Calculated properties

Cu2ZnHfS4 (space group P-42m) was studied in PET-OMAD-S (machine-learned potential), where its G_VRH equals 19.24 GPa, its polycrystalline Young's modulus (Hill) equals 53.58 GPa, its C11 equals 103.3 GPa, its C12 equals 78.36 GPa, its C13 equals 73.12 GPa and its C33 equals 94.06 GPa.
Co5Pd2 (space group C2/m) was studied in r²SCAN (remark: doubtful: it includes the strain energy of another functional's geometry), where its E_f equals 0.05 eV per atom.